First-principles data

Heusler LiRhGa2 by DFT (PBEsol) (remark: not checked against measurements) -> combined area of the spin-up and spin-down Fermi surfaces 38.3 Å⁻², mean Fermi velocity vF 9.01 ×10⁵ m/s, N(EF) 0.373 states/(eV atom)
LuCd2 (No. 191) by DFT (PBEsol) (remark: not checked against measurements; the lattice has imaginary phonons at 295 K in one or more functionals) -> combined area of the spin-up and spin-down Fermi surfaces 29.2 Å⁻², mean Fermi velocity vF 7.55 ×10⁵ m/s, N(EF) 0.580 states/(eV atom)
L12 ZrIr3 (Pm-3m) by LAK (remark: not checked against measurements) -> combined area of the spin-up and spin-down Fermi surfaces 35.0 Å⁻², mean Fermi velocity vF 6.74 ×10⁵ m/s, N(EF) 0.574 states/(eV atom)
B2 nickel monoaluminide by LAK (remark: not checked against measurements) -> combined area of the spin-up and spin-down Fermi surfaces 41.9 Å⁻², mean Fermi velocity vF 7.59 ×10⁵ m/s, N(EF) 0.413 states/(eV atom)
hcp elemental lead (No. 194) by DFT (PBEsol) (remark: not checked against measurements; the lattice has imaginary phonons at 295 K in one or more functionals) -> combined area of the spin-up and spin-down Fermi surfaces 36.8 Å⁻², mean Fermi velocity vF 13.5 ×10⁵ m/s, N(EF) 0.530 states/(eV atom)
Heusler Rh2CuSn by r2SCAN meta-GGA (remark: not checked against measurements) -> combined area of the spin-up and spin-down Fermi surfaces 22.7 Å⁻², mean Fermi velocity vF 7.15 ×10⁵ m/s, N(EF) 0.400 states/(eV atom)
AlB2-type ScB2 (P6/mmm) by LAK (remark: not checked against measurements) -> combined area of the spin-up and spin-down Fermi surfaces 28.4 Å⁻², mean Fermi velocity vF 6.85 ×10⁵ m/s, N(EF) 0.273 states/(eV atom)
hcp calcium metal by HSE06 hybrid DFT (remark: not checked against measurements) -> combined area of the spin-up and spin-down Fermi surfaces 21.2 Å⁻², mean Fermi velocity vF 6.49 ×10⁵ m/s, N(EF) 1.02 states/(eV atom)